First-principles data

α-cristobalite SiO2(101) with 4.9 Si-H per nm², etch step (*O)3SiH + HCl(g) → (*O)2SiHCl + *OH (HCl breaking the Si-O back bond), 1.63 nm² surface cell | RPBE//r²SCAN+rVV10 (remark: not checked against measurements) | binding energy of the reactant to the surface (negative if bound) 0.07 eV | E(product) − E(separated reactants) 1.14 eV | reaction energy at the most favourable site found (product relative to separated reactants) 0.49 eV
H-terminated Si(001)-(2×1) under +3.0% biaxial strain, reaction SiCl2(g) + H* → SiHCl2* (insertion in a surface bond) at a surface Si atom, 2.51 nm² surface cell | RPBE//r²SCAN+rVV10 (remark: not checked against measurements) | binding energy before reaction (negative if bound) 0.21 eV | energy of the product relative to the separated reactants -1.10 eV